Computed values

Within DFT-PBE, ScIn$_3$O$_6$ (#146) (biaxially strained by +1.6% in the (0001) plane, cell otherwise fixed) is found to have a ΔE vs. the undeformed cell of 7.698 meV atom⁻¹ and an avg. in-plane stress (+ = tension) of 6.026 GPa. ZrSn$_2$O (#65) was studied in LAK, where its DOS near E$_F$ (about ±0.2 eV) equals 0.338 states/eV per atom. In2Al5P2Sb5 (Cm) was studied in DFT-PBEsol, where its mass per unit volume equals 4.430 g/cm3, its ⟨d$_{NN}$⟩ equals 2.548 Å, its cell parameter a equals 18.54 Å, its unit cell dimension b equals 4.276 Å, its lattice parameter c equals 10.53 Å and its β angle of the conventional unit cell equals 111.6 °. GeSiO$_4$ (#9) (+1% equibiaxial strain in (100)) was studied in DFT-PBEsol, where its atomic volume equals 15.3 Å³ per atom. InAlPSb (#25) was studied in DFT-PBEsol, where its atomic volume equals 21.6 Å³ per atom. Within SevenNet-0 (machine-learned potential), Cs$_2$BaV$_4$O$_{12}$ (#123) is found to have a lowest zone-center optical phonon frequency (negative if imaginary) of 19.08 cm-1. GeSi$_3$O$_8$ (#150) (+1% equibiaxial strain in (0001)) was studied in rigid-ion Morse (force field), where its ΔE vs. the undeformed cell equals 1.709 meV atom⁻¹ and its avg. in-plane stress (+ = tension) equals 1.465 GPa. Al$_2$CoCu (#123) (uniaxial [110] strain of +2.4%, laterally clamped) was studied in DFT-PBEsol (remark: without LO-TO splitting), where its highest optical phonon frequency at Γ equals 354 cm-1.